DFT results

1. V_O–Cl complex near the a-HfO2/a-SiO2 interface, at a depth of 0.3 Å in amorphous HfO2 from interface 1: DFT-HSE06 (remark: one site in one model; this method missed its lab check) Fermi level above the amorphous HfO2 VBM at which charge states +1 and -1 have equal formation energy 3.87 eV
2. O interstitial near the amorphous HfO2/amorphous Al2O3 interface, 0.9 Å into the amorphous HfO2 from interface 1, bonded to 1 Hf + 1 O at charge +2, bonded to 2 Al + 1 Hf at charge -2: TASK (remark: one site in one model; the glass itself may hold the carrier; includes a wider rearrangement of the stack; not converged with the cell's size; the same calculation in HSE06 missed its lab check) Fermi level above the amorphous HfO2 VBM at which charge states +2 and +1 have equal formation energy 0.58 eV, Fermi level above the amorphous HfO2 VBM at which charge states +1 and 0 have equal formation energy 0.79 eV